Task: estimate the r²SCAN+rVV10 result for one Kr atom in 7 at.% F-doped silica glass (SiOF) modeled as Si36F8O68 (remark: not checked against measurements; the glass is a bond-switching model).
Answer: barrier to permeation (highest point of the easiest path through the glass, relative to the free gas, median over 5 cells) 0.92 eV, barrier to permeation with zero-point energy (highest point of the easiest path through the glass, relative to the free gas, median over 5 cells) 0.93 eV, barrier to diffusion (highest point of the easiest path through the glass, relative to the lowest site, median over 5 cells) 1.20 eV and barrier to diffusion with zero-point energy (highest point of the easiest path through the glass, relative to the lowest site, median over 5 cells) 1.21 eV

Q: What does ωB97X-D3(BJ) give for gaseous NiCpF⁻ (doublet, anion of: (cyclopentadienyl)fluoronickel)?
A: The shortest Ni-C distance (center to ligand) is 2.039 Å, the longest Ni-C distance (center to ligand) is 2.672 Å, the Ni-F distance is 1.846 Å and the Cp-Ni-F angle is 157 degrees.

Task: estimate the rev-vdW-DF2//r²SCAN+rVV10 result for the reaction Al* + 3 F* + en(g) → Al vacancy + AlF3(en)(g) (en = ethylenediamine) at a top Al atom (originally bonded to 3 O and 3 F) on fluorine-passivated α-Al2O3(0001) with 15.3 fluorine atoms per nm² (1.37 nm² cell) (remark: not checked against measurements).
Answer: overall reaction energy per atom removed 2.06 eV

Task: estimate the r²SCAN+rVV10 result for polar orthorhombic (Pca21) Hf0.75Zr0.25O2 with Sc on 6.25% of the cation sites and compensating vacancies on 1.56% of the O sites (stress-free, one quasi-random Hf23Zr7Sc2O63 cell, single domain, axis 1 the long one and 3 along the polarization as counted from fluorite) (remark: not checked against measurements).
Answer: piezoelectric constant e33 -1.28 C/m², piezoelectric constant e31 -1.33 C/m², piezoelectric constant e32 -1.41 C/m², piezoelectric constant e15 -0.19 C/m² and piezoelectric constant e24 0.64 C/m²

Q: What does LAK ΔSCF on r²SCAN geometries give for an added O atom (bonded to 1 Si at 1.71 Å and 1 Ti at 1.78 Å with an angle of 110°; 2.0 Å into the amorphous SiO2 from the electrode's outer plane) at interstitial O (2.0 Å into the amorphous SiO2 from the electrode's outer plane) in a stack of TiN(001)/a-SiO2/TiN(001) MIM structure with 1.7 added oxygen atoms per nm² (remark: atoms' shifts narrowly missed their lab check; one small model of the interface; the oxide's binding energies are probably too high)?
A: The core-level O 1s binding energy (from the Fermi level, calibrated to one measured line) is 529.93 eV.

Task: estimate the RPBE//rev-vdW-DF2 result for the reaction RhH(PF3)2* + H* → Rh(PF3)2* + H2* on Rh(111) (remark: a bond is so stretched that an adsorbate may be little more than its pieces; a ligand is bound by another atom than usual; the barrier may be far too high, as the path may not begin at the reactant's lowest pose; no saddle was found on the path).
Answer: energy of the proposed path's top above the separately adsorbed reactants 0.67 eV

Q: What does ωB97M(2)//PBE0-D3(BJ) give for the gas-phase reaction TaF4(NMe2) → TaHF4 + MeN=CH2 (remark: not checked against measurements; the saddle lies below the separated products)?
A: The activation enthalpy at 298 K (one step) is 187.5 kJ/mol.

Task: estimate the PW6B95-D3(BJ)//ωB97X-D3(BJ) result for the reactant complex of the gas-phase ligand exchange Ti(N(CH3)2)3Cp + AlH3 → TiH(N(CH3)2)2Cp + AlH2(N(CH3)2) (singlet) (remark: not checked against measurements).
Answer: enthalpy at 298 K relative to the separated reactants -130.5 kJ/mol

Task: estimate the r2SCAN meta-GGA result for an O atom (bonded to 1 In and 2 Ga; 3.36 Å from the defect) at an O vacancy holding one H (charge +1; as H on metal; the missing O was bonded to 2 Ga and 1 Zn; nearest metals Ga at 1.9 Å, Zn at 1.9 Å, Ga at 2.4 Å, Ga at 3.7 Å and Zn at 3.9 Å) in a-InGaZnO (In:Ga:Zn = 1:3:2) (remark: such values missed their lab check; a learned potential made the glass).
Answer: quadrupole coupling C_Q of ¹⁷O -4.47 MHz and field-gradient asymmetry η 0.84

Task: estimate the RPBE on rescaled r²SCAN geometries result for a freestanding 1.3-nm-thick (110)-oriented thin film of cubic Al3Sc in Pm-3m (9 atomic layers, both faces Al-terminated, 300 K, current along [1-10]) (remark: not checked against measurements).
Answer: ballistic conductance per width (Fermi level shifted by -0.2 eV) 7.02 G₀/nm, ballistic conductance per width (Fermi level shifted by -0.1 eV) 7.94 G₀/nm, ballistic conductance per width (Fermi level shifted by +0.1 eV) 7.17 G₀/nm and ballistic conductance per width (Fermi level shifted by +0.2 eV) 7.41 G₀/nm

Task: estimate the HSE06 on r²SCAN geometries result for an O atom (bonded to 2 In and 2 Zn; 3.47 Å from the defect) at interstitial H (charge -1; as H on metal; nearest metals Ga at 1.6 Å, In at 2.2 Å, Zn at 3.2 Å, Zn at 3.3 Å and Zn at 3.3 Å) in a-InGaZnO (In:Ga:Zn = 3:1:2) (remark: such values missed their lab check; a learned potential made the glass; usually not the lowest form at this charge).
Answer: quadrupole coupling C_Q of ¹⁷O -2.44 MHz

Task: estimate the LAK on r²SCAN geometries result for an In atom (neighbours O at 2.06, 2.12 and 2.12 Å; nearest metal Zn at 3.10 Å; 1.82 Å from the defect) with the most spin in its sphere at an O vacancy (charge +1; the missing O was bonded to 1 In, 1 Ga and 1 Zn; nearest metals In at 1.8 Å, Zn at 2.0 Å, Ga at 2.8 Å, In at 3.6 Å and Zn at 4.0 Å) in low-density a-InGaZnO4 (ρ = 4.75 g/cm³) (remark: a learned potential made the glass; this form is never the stable one in HSE06).
Answer: net s spin on the atom (in its PAW sphere) 0.137 electrons, net p spin on the atom (in its PAW sphere) 0.108 electrons and net d spin on the atom (in its PAW sphere) -0.003 electrons

Task: estimate the PBE0-D3(BJ)//ωB97X-D3(BJ) result for gas-phase ligand exchange between MoCl5 and SiH2Cl2 to form MoHCl4 and SiHCl3 (remark: not checked against measurements).
Answer: reaction enthalpy at 298 K -36.6 kJ/mol

Q: What does r²SCAN+rVV10 with HSE06 band edges give for Ga on W's site in 2H-WS2 in P63/mmc (remark: a lower state may be missing; this method missed its lab check)?
A: The transition level above valence band (0/-1) is 0.51 eV, the transition level below conduction band (0/-1) is 1.07 eV, the transition level above valence band (-1/-2) is 0.97 eV and the transition level below conduction band (-1/-2) is 0.61 eV.

Q: What does r2SCAN meta-GGA give for an O atom (bonded to 4 In at 2.15 to 2.24 Å) in a-InGaZnO (In:Ga:Zn = 2:1:2) (defect-free, quenched sample 3) (remark: such values missed their lab check; a learned potential made the glass)?
A: The quadrupole coupling C_Q of ¹⁷O is 2.41 MHz and the field-gradient asymmetry η is 0.88.

Q: What does LC-ωPBE-D3(BJ)/SMD//B3LYP-D4 give for the hydrolytic cleavage of Si(OH)3-CH3 (model cluster for low-k SiOCH) at its Si–C bond with the aid of NH3 in aqueous medium (3 further explicit waters, etchant at 1 mol/L, associative path) (remark: this method missed its lab check; the change with temperature is unreliable)?
A: The log10 of the Eyring rate per bond in s⁻¹ (80 °C, 1 mol/L of etchant) is -14.3.

Q: What does r²SCAN+rVV10 give for a bilayer of GaSe-type In2SSe (S-In-In-Se from the bottom) on InSe in AbbA CaaC stacking (sites lettered from the bottom, anions in capitals, strained to a common lattice) (remark: not checked against measurements)?
A: The energy relative to AbbA BccB stacking is 0.36 meV per unit cell, the interlayer spacing between the facing atomic planes is 3.064 Å, the electrostatic potential step (vacuum above minus below) is 107.1 mV, the interlayer shear mode of rigid layers is 13.6 cm-1, the interlayer breathing mode of rigid layers is 23.6 cm-1 and the electron transfer from the lower layer to the upper is 1.16 ×10¹² cm⁻².

Q: What does B2GP-PLYP-D3(BJ)//ωB97X-D3(BJ) give for the vapor-phase elimination of atomic Br from RhBr(CO) to give Rh(CO) (remark: not checked against measurements)?
A: The bond dissociation energy at 0 K is 2.65 eV.

Q: What does transition-state theory on r²SCAN+rVV10 give for the reaction O-H* + HfCl4 → O-HfCl3* + HCl at a full inhibitor layer of aniline (bound by aniline → C6H6N* + H*; 1.4 per nm²) on amorphous SiO2 dried to 1.4 free OH per nm², with strained Si atoms exposed (1.45 nm² cell, gas at 10 Pa) (remark: not checked against measurements; one patch of a glass that a learned potential made; the slab has a lower form; with estimated vibrations)?
A: The log10 of the net rate per site in s⁻¹, ignoring competing reactions (150 °C) is 4.1, the log10 of the net rate per site in s⁻¹, ignoring competing reactions (250 °C) is 4.1 and the log10 of the net rate per site in s⁻¹, ignoring competing reactions (350 °C) is 3.8.

Q: What does ωB97M-V/C-PCM//B3LYP-D4 give for the aqueous cleavage of the Si-O bond of Si(C2H5)(OH)2-OSiH3 (a cluster model of a low-k film or a silane's monolayer) by HF with H3O⁺ (3 further explicit waters, etchant at 1 mol/L, its parts already together, associative path) (remark: this method missed its lab check)?
A: The Gibbs energy barrier at 25 °C (largest rise from the reactants or any minimum reached first) is 62.8 kJ/mol and the log10 of the Eyring rate per bond in s⁻¹ (25 °C, 1 mol/L of preassociated etchant) is 1.8.

Task: estimate the r²SCAN+rVV10 result for Al_5 cluster adsorbed on Cu(100) (lowest heaped or upright form).
Answer: shortest Al-Al distance within the cluster 2.63 Å, shortest distance to a surface Cu atom 2.40 Å, net Bader charge on the cluster 3.46 e, net Hirshfeld spin moment on the cluster 0.0 μB and adhesion energy against the free cluster frozen in this shape (positive if bound) 10.69 eV

Task: estimate the r2SCAN meta-GGA result for Si on Hf's site next to interstitial Cu in monoclinic HfO2 in P21/c (charge -1, C1 symmetry, local vibrational mode: the highest of 2, mainly a stretch of O-Si) (remark: its lab check passed, but had no case like this; may lie within the host's longitudinal optical band).
Answer: harmonic wavenumber 861 cm-1 and harmonic wavenumber (³⁰Si in place of ²⁸Si at the defect's Si) 856 cm-1

Task: estimate the LAK + Boltzmann transport with a constant relaxation time result for BaCuN in C2/c (r2SCAN structure, axes b < c < a) (remark: the same calculation in r2SCAN missed its lab check on Hall coefficients for a constant mean free path; its Fermi surface is small, so slight doping could change this greatly; it has a gap, or nearly one, in some functional, so may be no metal; so anisotropic that a polycrystal's value can lie far from the mean).
Answer: ordinary weak-field Hall coefficient at 295 K (negative if electron-like) (averaged over directions) -4340 ×10⁻¹⁰ m³/C

Task: estimate the r²SCAN+rVV10 result for P42/nmc tetragonal Hf0.75Zr0.25O2, Ga on 6.25% of cation sites, compensating O vacancies on 1.56% of O sites (stress-free, one quasi-random Hf23Zr7Ga2O63 cell) (remark: the tetragonal cell is distorted, and is tetragonal only on average; the cell is held, and may deform if free).
Answer: effective polar phonon frequency 192 cm-1

Task: estimate the B3LYP-D4/C-PCM result for the reaction of SiH2(SiH3)-SiH3 with H2O2/NH3 in water (Si-Si bond oxidation, silicon cluster model) (3 further explicit waters, etchant at 1 mol/L, its parts already together, multistep oxidation) (remark: this method missed its lab check).
Answer: Gibbs energy rise at 25 °C (between the two points that set ωB97M-V's barrier) 89.8 kJ/mol

Q: What does rev-vdW-DF2 give for the reaction Mo(Cp)* → Mo(cyclo[CCHCHCHCH])* + H* on Si-terminated hexagonal MoSi2(10-11) (remark: this method missed its lab check)?
A: The activation barrier from the adsorbed reactant is 1.66 eV.

Task: estimate the HSE06 hybrid DFT result for a vacancy of O in bixbyite In2O3 in Ia-3 (net spin 0 μB at charge +2 and 1 μB at charge +1) (remark: the host also self-traps holes; such energies were too low in their lab check).
Answer: vertical emission energy if radiative (hole capture at charge +1) 2.01 eV

Q: What does ωB97M-V/SMD//B3LYP-D4 with no outer waters give for the aqueous [Sr(OH)(H2O)7]⁺ ion (distorted square antiprismatic, singlet)?
A: The Wiberg bond order from Sr to hydroxide is 0.05, the lowest Wiberg bond order from Sr to water is 0.04 and the highest Wiberg bond order from Sr to water is 0.05.

Q: What does scalar-relativistic LDA give for an isolated pair of neutral Ba and Re atoms (lowest electronic state found, head-on collision, by centre-of-mass energy) (remark: not checked against measurements)?
A: The distance of closest approach (at 300 eV) is 1.010 Å, the distance of closest approach (at 1000 eV) is 0.760 Å and the distance of closest approach (at 3000 eV) is 0.562 Å.

Task: estimate the HSE06-D3(BJ)//r²SCAN+rVV10 result for the etch step *Sn + *OH + HCl(g) → *Sn-Cl + H2O(g) (HCl turning OH into H2O) on hydroxylated rutile SnO2(110), with 4.7 terminal OH and 4.7 bridging OH per nm² (1.29 nm² cell) (remark: not checked against measurements; sensitive to the slab's thickness).
Answer: reaction energy (from the separated reactants to the separated products) -0.51 eV and reaction energy (from the separated reactants to the separated products, at the best site found) -0.51 eV

Q: What does r²SCAN on r²SCAN+rVV10 geometries give for the reaction Si-N + NH3 → Si-NH2 + H-N of one molecule with one Si-N bond in amorphous hydrogenated silicon nitride (SiN:H) with 20 atomic percent hydrogen (simulation cell Si44N62H26) (at one 1.71 Å bond picked as typical, with the attacked Si bonded to 4 N, and the leaving N to 3 Si at angles of 111° and 131° to the bond) (remark: not checked against measurements; the glass is a bond-switching model)?
A: The energy of the molecule beside the bond before it reacts (relative to the free gas and the empty glass) is 1.29 eV.

Q: What does B2GP-PLYP-D3(BJ)//ωB97X-D3(BJ) give for the gas-phase dissociative electron attachment e⁻ + Ir(Me-amd)(CO)2 → Ir(CO)2⁻ + Me-amd (Me-amd: N,N'-dimethylacetamidinato) (remark: not checked against measurements)?
A: The thermochemical threshold energy at 0 K is 2.30 eV.